## Ru(C2H5)Cp adsorbed on Ru(0001)
rev-vdW-DF2 results
net Bader charge of the adsorbate: -0.03 e
Δφ on adsorption at 1.02 nm² per adsorbate: -1.23 eV
highest-frequency harmonic mode of the adsorbate: 3161 cm-1

## AlMe3 adsorbed on Si(111), with one CH3 on each top Si atom, coverage 0.87 × 10¹⁴ cm⁻², molecular state
r2SCAN+rVV10 results
net Bader charge of the adsorbate: -0.01 e
adsorption-induced change in vacuum level, ΔE_vac: 0.25 eV

## SiCl4/a-Si3N4 (4.3 F nm⁻², 4.3 NH nm⁻²), coverage 0.86 × 10¹⁴ cm⁻², molecular state
r2SCAN+rVV10 results
remark: one small patch, and a learned potential made the glass; the surface is metastable, as it has a lower form
net Bader charge of the adsorbate: 0.02 e
adsorption-induced change in vacuum level, ΔE_vac: -0.08 eV

## AlHMe2 adsorbed on amorphous Al2O3 with 7.2 OH per nm², coverage 0.90 × 10¹⁴ cm⁻², molecular state
r2SCAN+rVV10 results
remark: one small patch, and a learned potential made the glass; the surface is metastable, as it has a lower form; a bond of the surface opens
net Bader charge of the adsorbate: 0.04 e
adsorption-induced change in vacuum level, ΔE_vac: 0.11 eV

## Zr(NEtMe)4 adsorbed on α-quartz SiO2(0001) with 9.7 geminal silanols per nm², coverage 0.70 per nm², intact
r2SCAN+rVV10 results
remark: at best metastable, as a reacted form is lower in r2SCAN+rVV10
net Bader charge of the adsorbate: 0.03 e
adsorption-induced change in vacuum level, ΔE_vac: -0.03 eV

## CH2CHC(O)CHCCHC adsorbed on the Rh(111) surface
rev-vdW-DF2 results
net Bader charge of the adsorbate: -0.89 e
Δφ on adsorption at 1.01 nm² per adsorbate: -0.73 eV
highest-frequency harmonic mode of the adsorbate: 3111 cm-1

## F-precovered Mo(110) (10.7 F per nm²) with adsorbed CH3O, A = 1.12 nm²
rev-vdW-DF2 results
remark: the layer has a lower arrangement that the search missed
net Bader charge of the adsorbate: -0.47 e
ΔΦ (after minus before adsorption): -0.38 eV
highest-frequency harmonic mode of the adsorbate: 3088 cm-1

## IrO(EtCp) adsorbed on Ir(211)
rev-vdW-DF2 results
net Bader charge of the adsorbate: -0.34 e
Δφ on adsorption at 1.09 nm² per adsorbate: -1.07 eV
highest-frequency harmonic mode of the adsorbate: 3112 cm-1